DFT (PBEsol) run on CoCu8 (I4/mmm), (001) surface, 3.6 Å film finished: specific surface energy = 1.93 J/m2
DFT (PBEsol) run on Ag8Zn2Ga (C2/m) finished: near-Fermi-level density of states (DOS, window half-width ≈ 0.4 eV) = 0.266 states/eV per atom
r²SCAN+SOC run on WRu2Zn(110) surface (Fm-3m), 6.4 Å film finished: workfunction = 4.81 eV
DFT (PBEsol) run on TiPd2Sn (I4/mmm) finished: elastic stiffness c13 = 161.7 GPa, elastic stiffness c33 = 195.0 GPa, elastic stiffness c44 = 70.67 GPa, isotropic Poisson ratio (VRH) = 0.426, longitudinal sound speed in the polycrystalline material = 4.540 km/s, aggregate shear-wave velocity V_S = 1.633 km/s
rVV10 run on PbCdBr2I2 (C2/m), nanosheet, 2 layers finished: cleavage energy E_cl = 0.26 J/m2
MACE-MPA-0 (machine-learned potential) run on NiSi2 (Fm-3m), Na substituting for Ni, 1 in 8 finished: substitution energy E_sub = 4.28 eV
hybrid DFT (HSE06) run on CsInBr2(001) surface (C2/c), 16.7 Å film finished: ionization potential = 4.79 eV
DFT (PBEsol) run on CuNb2O6(100) surface (P-1), 3.6 Å film (remark: not the ground state) finished: maximum local spin moment = 0.588 μ_B
DFT (PBEsol) run on La6RhCo2(11-20) surface (P-31m), 13.9 Å film finished: near-Fermi-level density of states (DOS, window half-width ≈ 0.2 eV) = 1.104 states/eV per atom
DFT (LDA) run on FeCr2Se4 (C2/m) finished: near-Fermi-level density of states (DOS, window half-width ≈ 0.2 eV) = 0.717 states/eV per atom, degree of spin polarisation around E_F = 33.98 %, maximum local spin moment = 2.908 μ_B [lab value: ordered moment = 3.4 μB (monoclinic, for Fe, neutron diffraction)]
MACE-MPA-0 (machine-learned potential) run on Sc2ZrIn (I4/mmm) finished: incompressibility = 63 GPa
PBEsol+D3(BJ) run on CuAl2AsSe2(100) surface (I-4m2), 3.9 Å film finished: ionization potential = 4.72 eV